crystal	space group	theory	ρλ figure of merit along the worst transport axis [×10⁻¹⁶ Ω m²]
ZrTi2Nb	P4/mmm	DFT (r2SCAN)	18.2
Pt<sub>2</sub>TiScSr	I-4m2, tetragonal	DFT (r2SCAN)	39.4
PtRhSb<sub>4</sub>	P2<sub>1</sub>/c, monoclinic	DFT (r2SCAN)	23.4
Y2GaSn	P21/m	DFT (r2SCAN)	54.5